DFT results

crystal  symmetry  method  states at the Fermi level [per eV per atom]
Co4 Cu1 Ti3  R-3m  DFT (r2SCAN)  0.43
LaPd4Pt2  I4/mmm  DFT (r2SCAN)  0.67
Al3 Hf1 Sc5  P63/mcm  DFT (r2SCAN)  0.88
Au2 Nb1 Ta2  I4/mmm  DFT (r2SCAN)  0.63
Nb1 Ru2 Zn1  P4/mmm  DFT (r2SCAN)  0.53
Co1 Mn1 Pt2  P4/mmm  DFT (r2SCAN)  0.38
Ga4 La1 Mn1  Cmcm  DFT (r2SCAN)  0.43
As2 Ca1 Rh1  Pnma  DFT (r2SCAN)  0.45
O1 P2 Ti6  C2/m  DFT (r2SCAN)  0.57
CoNi2Pd  P4/mmm  DFT (r2SCAN)  0.89
Ba3InGaGe2  Imm2  DFT (r2SCAN)  0.37
Pd1 Sc4 Te1  Pnma  DFT (r2SCAN)  0.76